DFT results

AgDy3Se7Si (P63) (temperature: 300) was studied in r2SCAN+rVV10, where its c-axis phonon thermal conductivity κph at T = 300 K (Boltzmann transport equation, r²SCAN meta-GGA) equals 1.57 W/m·K.

Within r²SCAN, the magnesium vanadium nitride Mg2VN3 (Cmc21) (temperature: 300, grain: 20) is found to have a c-axis phonon thermal conductivity κph at T = 300 K (Boltzmann transport equation, r²SCAN meta-GGA) of 36.50 W/m·K.

LiSi6As3 (Cmc21) (temperature: 300, grain: 50) was studied in r²SCAN, where its c-axis phonon thermal conductivity κph at T = 300 K (Boltzmann transport equation, r²SCAN meta-GGA) equals 14.81 W/m·K and its proportion of κ_lat remaining with grain-boundary scattering in 50 nm grains at 300 K (r²SCAN meta-GGA) equals 33 %.

Within r²SCAN, KPtSbO4 (Pnma) (temperature: 300) is found to have a c-axis phonon thermal conductivity κph at T = 300 K (Boltzmann transport equation, r²SCAN meta-GGA) of 4.99 W/m·K.

Rb2YbBeI6 (Cmc21) (temperature: 300) was studied in r²SCAN, where its c-axis phonon thermal conductivity κph at T = 300 K (Boltzmann transport equation, r²SCAN meta-GGA) equals 0.25 W/m·K.

Within r2SCAN+rVV10, Ba3HfSe7Si (P63) (temperature: 300) is found to have a c-axis phonon thermal conductivity κph at T = 300 K (Boltzmann transport equation, r²SCAN meta-GGA) of 1.48 W/m·K.

O8PSm2V (Pc) (temperature: 300) was studied in r²SCAN, where its c-axis phonon thermal conductivity κph at T = 300 K (Boltzmann transport equation, r²SCAN meta-GGA) equals 2.41 W/m·K.

the lithium magnesium tungsten nitride Li4MgWN4 (Pmmn) (temperature: 300) was studied in r²SCAN, where its c-axis phonon thermal conductivity κph at T = 300 K (Boltzmann transport equation, r²SCAN meta-GGA) equals 7.91 W/m·K.